Simulation summary

When SiH2Cl2* → SiHCl2* + H* on CsCl-type RuSi(110), Ru/Si termination, 2.1 C(CH2)3 per nm² precoverage (0.97 nm² cell, tmm: trimethylenemethane) is calculated with harmonic transition-state theory on r2SCAN+rVV10//rev-vdW-DF2 (remark: the same calculation in rev-vdW-DF2 missed its lab check on clean surfaces' barriers; the surface itself rearranges; the layer rearranges into a higher form than its reference, and a lower one may exist), the log10 of the reverse rate constant in s⁻¹ at 300 °C, per site at unit coverages is 5.4 and the log10 of the reactive uptake coefficient at 300 °C, excluding site blocking by the layer is 0.0.
We ran PBEsol at r2SCAN's lattice on a pair made of a carbon-on-silicon antisite and a boron-on-silicon substitution in 3C-SiC (3C host, defect with charge 0 and Cs point-group symmetry) and found that its smallest bond length r(C–C) in the defect center is 1.578 Å and its ⟨d(B–C)⟩ over 3 C neighbors of the defect B is 1.651 Å.
We ran r²SCAN on a Ga atom (bonded to 4 O; 2.94 Å from the defect) at an O vacancy (charge +2; the missing O was bonded to 1 Ga and 2 Zn; nearest metals Zn at 2.1 Å, Zn at 2.3 Å, Ga at 2.9 Å, Zn at 3.1 Å and Zn at 3.2 Å) in amorphous phase of In-Ga-Zn-O with 1:1:4 cation stoichiometry (remark: not checked against measurements; a learned potential made the glass; without the cell's charged background, about 0.2 eV higher per unit of positive charge; with the core hole its sign may differ) and found that its initial-state Ga 1s core-level shift (CLS) from the mean Ga binding energy in the defect-free film is 0.78 eV and its initial-state contribution to the Ga 1s binding energy shift, referenced to the same atom with no defect present is 0.61 eV.
We ran r2SCAN ΔSCF on r2SCAN+rVV10 geometries on a C atom (bonded to H and 2 C, and to 2 W of the surface; one of 2 alike) of intact adsorbed aniline on clean (110) surface of tungsten (surface coverage 0.88 nm⁻²) (remark: not checked against measurements) and found that its core-level C 1s binding-energy shift (relative to C bonded to H and 2 C in gaseous aniline, C-C 1.39 Å, the higher in binding energy of 2 such, after adding the adsorbate-free surface's work function) is -0.57 eV, its initial-state part of the C 1s shift (relative to C bonded to H and 2 C in gaseous aniline, C-C 1.39 Å, the higher in binding energy of 2 such, after adding the adsorbate-free surface's work function) is 2.31 eV and its final-state (screening) part of the C 1s shift (relative to C bonded to H and 2 C in gaseous aniline, C-C 1.39 Å, the higher in binding energy of 2 such, after adding the adsorbate-free surface's work function) is -2.88 eV.
When a pair made of a vacancy on the gallium sublattice and a nitrogen-on-arsenic substitution in zinc-blende GaAs (charge -3, C3v symmetry, local vibrational mode: the highest of 2, 2-fold degenerate) is calculated with RPBE at r2SCAN's lattice, the vibrational wavenumber in the harmonic approximation using a cell with 64 sites and a single k point is 585 cm-1.
When the band of the symmetric C-H stretch of CH3 bonded to O (one mode per cell) at the reacting site after the step O-H* + SiMe3(OMe) → O-SiMe2(OMe)* + CH4 on α-cristobalite SiO2(101) with 4.9 single silanols per nm² (1.6 nm² cell) is calculated with GGA-PBEsol (remark: such values missed their lab check in r2SCAN+rVV10; the product may have lower forms), the vibrational frequency in the harmonic approximation is 2935 cm-1.
When a short-circuited capacitor of wurtzite Al0.67Sc0.33N (0001) between a Mo(110) bottom electrode and a W(110) top electrode (8 cation planes thick, ordered alloy with zigzag chains of the rarer cation, bcc Mo and bcc W strained to fit the film, abrupt single-domain model, polarized away from the top interface, planes counted from the interface that the polarization points away from) is calculated with r2SCAN+rVV10 (remark: not checked against measurements), the mean Bader charge per cation in cation plane 1 is 2.18 e, the mean Bader charge per cation in cation plane 2 is 2.22 e, the mean Bader charge per cation in cation plane 3 is 2.23 e, the mean Bader charge per cation in cation plane 4 is 2.23 e, the mean Bader charge per cation in cation plane 5 is 2.23 e and the mean Bader charge per cation in cation plane 6 is 2.22 e.
We ran harmonic transition-state theory on optB88-vdW//rev-vdW-DF2 on the reaction Ni(CH2CHCH2)(Cp)* → Ni(cyclo[CCHCHCHCH])(CH2CHCH2)* + H* on Al/Ni-terminated NiAl(110) precovered with 0.6 Ni(Cp) per nm² (1.64 nm² cell) (remark: the same calculation in rev-vdW-DF2 missed its lab check on clean surfaces' barriers; an adsorbate's ring lies on the surface, and has nearly left its metal; DFT didn't follow the whole path) and found that its log10 of the reverse rate constant in s⁻¹ at 300 °C, per site at unit coverages is 0.8.
We ran ωB97M-V/C-PCM//B3LYP-D4 on aqueous-phase scission of the gallium–nitrogen bond in Ga(OH)2(H2O)-NHGa(OH)2(H2O) (a molecular model for GaN) by the HF2⁻ ion (3 additional explicit water molecules, 1 M etchant, pathway in which the metal first binds the incoming group) (remark: this method missed its lab check; the change with temperature is unreliable; the metal has fewer neighbors than in many solids, so may react far more easily than its film; the metal may hold too few waters; ωB97M-V's barriers on metals are below measured ones; forms with a further bridge, which can be much lower, were left out) and found that its log₁₀(k_TST/s⁻¹) per bond (80 °C, [etchant] = 1 M) is 5.8.
We ran r2SCAN molecular dynamics on one impact of a neutral 25 eV F atom on monoclinic HfO2(-111) after fluorination to a coverage of 18.3 F/nm² (at normal incidence onto a 0 K slab, aimed 0.1 Å from the highest Hf, flight line 0.54 Å from F (height 1.8 Å above the top) and 0.10 Å from Hf (at the top)) (remark: one trajectory, not a mean) and found that its max. recoil energy (target F atoms) is 14.22 eV.
When indium-doped ZrO2, antipolar orthorhombic phase (Pbca), 6.25% of cation sites doped, 1.56% of oxygen sites vacant as compensation (epitaxial constraint: polar phase (001), biaxial strain +2%, orientation of lowest energy for this phase, 1 SQS, Zr30In2O63) is calculated with r²SCAN (remark: not checked against measurements), the min(apc, bpc, cpc) is 4.975 Å, the intermediate pseudocubic lattice parameter is 5.182 Å and the max(apc, bpc, cpc) is 5.391 Å.
When gaseous MeOH (name: methanol) is calculated with binary-encounter-Bethe (BEB) theory on G0W0 levels//ωB97X-D3(BJ) (remark: this method missed its lab check), the maximum total electron-impact ionization cross section is 5.14 Å².
We ran GGA-PBEsol on the band of the bend of OH bonded to two Zn (mixed with the bend of OH bonded to Ga and In; the lower in wavenumber of 2 such; one mode per cell) at the reacting site after the step O-SiH3* + H2O → O-SiH2(OH)* + H2 (earlier: SiH3(NiPr2) binds at O-H and loses NiPr2 as HNiPr2) on amorphous InGaZnO4 with 6.9 OH per nm² (1.2 nm² cell) (remark: not checked against measurements; one small patch, and a learned potential made the glass; the product may have lower forms) and found that its IR intensity per cell with the field normal to the surface is 2.0 km/mol.
We ran optB88-vdW//rev-vdW-DF2 on CH3OH coadsorbed with acac on Ir(111) (acac preadsorbed at 3.1 nm⁻²) (1.61 nm² cell, acac: acetylacetonate) (remark: the same calculation in rev-vdW-DF2 missed its lab check on clean surfaces; the layer has a lower arrangement that the search missed; the search may have missed a lower arrangement of the layer; the clean surface's cell may differ in width; it binds differently on the clean surface) and found that its change in adsorption energy relative to the clean surface (positive = weaker binding) is 0.21 eV.
When an O atom (neighbours Zn at 1.89 Å (which has 4 O), In at 2.06 Å (5 O), In at 2.16 Å (4 O), In at 2.45 Å (6 O); 2.31 Å from the defect) at an O vacancy holding one H (charge +1; as H on metal; the missing O was bonded to 3 In; nearest metals In at 2.1 Å, In at 2.3 Å, In at 2.4 Å, Zn at 3.1 Å and In at 3.8 Å) in amorphous In-Zn mixed oxide with a molar In-to-Zn ratio of 5:1 is calculated with LAK ΔSCF on r2SCAN geometries (remark: not checked against measurements; a learned potential made the glass; without the cell's charged background, about 0.2 eV higher per unit of positive charge), the O 1s XPS binding energy shift vs. the mean over O atoms in the defect-free film is 0.68 eV.
When Al on Si's site at the perfect 60° dislocation in Si [Fd-3m] (Burgers vector 1/2⟨110⟩, line along ⟨110⟩, glide plane (111), core structure: glide set, with a 5/7 ring and its core atoms paired along the line, one defect per 15.4 Å of line) is calculated with dielectric-dependent r2SCAN hybrid on r2SCAN geometries (remark: the same calculation in r2SCAN missed its lab check), the binding energy to the dislocation in charge state -1 (positive = attractive) is 0.82 eV.
We ran DD-RSH-CAM on Ba on Sr's site in cubic SrTiO3 [Pm-3m] (remark: a further charge may be stable) and found that its sole stable charge state is 0.00 e.
When the recoil ejection of Si from the surface of rearranged form of bare β-Si3N4(0001) (kick 50° from the outward normal at a random open azimuth to the Si atom, which has 3 Si-N bonds to the surface and lies 0.66 Å below the highest atom, 1.50 nm² cell at 0 K) is calculated with r2SCAN molecular dynamics (remark: not checked against measurements; it probably has to squeeze past another atom; a weaker kick sends it skimming sideways, and might free it in the end), the critical recoil energy for the Si to be ejected as SiN is 22.0 eV.
When the gas-phase dissociative ionization e⁻ + BMe2(SMe) → BMe2 + SMe⁺ (rearranged) + 2 e⁻ is calculated with ωB97M-V//ωB97X-D3(BJ) (remark: not checked against measurements), the thermochemical threshold Eth(0 K) is 12.45 eV.
When beryllium diffusion via vacancies in NiSi2 [Fm-3m, #225] (on the Si sublattice, in a pair with one Si vacancy) is calculated with r²SCAN, the beryllium Bader net charge in the minimum-energy state is 1.57 e, the magnetic moment of Be in the lowest-energy state is 0 Bohr magnetons, the ΔV_rel (ground state) is -16.0 Å³, the nearest beryllium-nickel separation in the lowest-energy state is 2.36 Å and the nearest beryllium-silicon separation in the lowest-energy state is 2.61 Å.
When a Ga atom (bonded to 4 O; 3.55 Å from the defect) at interstitial H (charge +1; as a hydroxyl; nearest metals Ga at 2.3 Å, Zn at 2.5 Å, Ga at 2.7 Å, In at 2.7 Å and Ga at 3.0 Å) in amorphous In-Ga-Zn oxide (In:Ga:Zn = 3:2:1) is calculated with r²SCAN (remark: not checked against measurements; a learned potential made the glass; without the cell's charged background, about 0.2 eV higher per unit of positive charge; with the core hole its sign may differ), the initial-state Ga 1s core-level shift (CLS) from the mean Ga binding energy in the defect-free film is 0.37 eV and the initial-state contribution to the Ga 1s binding energy shift, referenced to the same atom with no defect present is -0.02 eV.
We ran harmonic transition-state theory on r2SCAN+rVV10//rev-vdW-DF2 on the reaction Co(acac)3* → Co(CH3C(O)CHC(CH2)O)(acac)2* + H* on Co/Si-terminated CoSi(100) precovered with 1.3 acac per nm² (1.56 nm² cell, acac: acetylacetonate) (remark: the same calculation in rev-vdW-DF2 missed its lab check on clean surfaces' barriers; the slab's lower magnetic state isn't used; may be too fast, as any rise to the separated fragments isn't counted) and found that its log10 of the rate constant of the forward reaction in s⁻¹ at 200 °C is 5.0, its log10 of the rate constant of the forward reaction in s⁻¹ at 300 °C is 5.7 and its log10 of the rate constant of the forward reaction in s⁻¹ at 400 °C is 6.2.
When the reaction YBr* + 2 F* → Y vacancy + YF2Br(g) at a top Y atom (originally bonded to 8 F) on (010) surface of YF3 (surface unit cell of 1.66 nm²) is calculated with ωB97M-V//r2SCAN+rVV10 (remark: not checked against measurements), the energy to desorb the etch product is 6.56 eV.
When 2H-MoS2 (P63/mmc) with N on 2.08% of the S sites (7.7×10²⁰ cm⁻³) (bulk layered crystal, periodic array of neutral dopants, at the undoped r2SCAN+rVV10 lattice, no spin-orbit coupling) is calculated with HSE06 on r2SCAN+rVV10 geometries (remark: not checked against measurements), the calculated intrinsic band gap of the host material is 1.489 eV.
We ran binary-encounter-Bethe (BEB) theory on G0W0 levels//ωB97X-D3(BJ) on gaseous Se(vinyl) (name: vinylselenium) (remark: not checked against measurements) and found that its Maxwell-averaged electron ionisation rate coefficient ⟨σv⟩ at Te = 2 eV is 5.2e-16 m³/s, its Maxwell-averaged electron ionisation rate coefficient ⟨σv⟩ at Te = 3 eV is 3.4e-15 m³/s, its Maxwell-averaged electron ionisation rate coefficient ⟨σv⟩ at Te = 5 eV is 1.8e-14 m³/s and its Maxwell-averaged electron ionisation rate coefficient ⟨σv⟩ at Te = 10 eV is 8.1e-14 m³/s.
When a surface Ta atom (bonded to 10 Ta, and to 2 F and S of the adsorbate; 0.1 Å above the adsorbate-free surface's top heavy atom) beside reacted SF6 (split into FS (on Ta) and 5 × F (on Ta)) on clean (110) surface of tantalum (surface coverage 0.81 nm⁻²) is calculated with r2SCAN on r2SCAN+rVV10 geometries (remark: other products may be lower), the ground-state Bader charge of Ta is 0.65 e and the atoms-in-molecules (AIM) charge on Ta with the core vacancy present and its charge counted is -0.01 e.
When an extra Ni atom in organosilicate glass (SiCOH) with one methyl group to each Si (charge 0, mean over cells' lowest sites) is calculated with DD-PBE0 on r2SCAN geometries (remark: not checked against measurements; the glass is a bond-switching model), the insertion energy relative to an isolated Ni atom is 0.28 eV.
We ran optB88-vdW//rev-vdW-DF2 on the F-transfer step from adsorbed PF2 to the Pt(111) surface, PF2* → PF* + F* (remark: the same calculation in rev-vdW-DF2 missed its lab check) and found that its forward barrier Ea,fwd, referenced to the adsorbed reactant is 1.15 eV.
When BP [F-43m, #216] (under [110] uniaxial tensile stress) is calculated with r²SCAN, the volume change at 15% tensile strain is 11.2 %, the volume change at 17.5% tensile strain is 12.8 % and the volume change at 20% tensile strain is 14.2 %.
We ran CCSD(T) with measured sublimation enthalpies and rev-vdW-DF2's formation energy of the solid on the reaction Rh(CH2CHCH2)3(g) + Al(CH3)3(g) → RhAl(s) + 5/2 CH3CHCH2(g) + 9/4 C2H4(g) and found that its ΔH(298 K) of reaction is -2.39 eV.
When C_O with added H near the a-Al2O3/a-InGa3Zn2O8 interface (at a depth of 1.8 Å in amorphous InGa3Zn2O8 from interface 1) is calculated with TASK (remark: one site in one model; a metastable level in HSE06; the glass itself may hold the carrier; the passivant doesn't stay bonded at the defect; includes a wider rearrangement of the stack; an unsure charge correction; the same calculation in HSE06 missed its lab check), the (+7/+5) charge transition level above the VBM of amorphous InGa3Zn2O8 is 2.37 eV.
We ran LDA on r2SCAN+rVV10 geometries on a shorted capacitor of polar (Pca21) HfO2 (001) between Ti-ended TiN(111) electrodes (8 cation planes thick, rock-salt TiN strained to fit the film, abrupt single-domain model, polarization counted from cubic fluorite, with 1/2 O removed and 1/2 N added for each outermost cation at its top interface, polarized away from the top interface) (remark: the same calculation in HSE06 missed its lab check) and found that its electron injection barrier at the electrode from which the polarization points away is 1.30 eV, its electron Schottky barrier height with polarization pointing toward the interface is 1.04 eV, its p-type SBH (polarization away from the interface) is 3.00 eV and its Schottky barrier for holes ΦBp (P toward the contact) is 3.25 eV.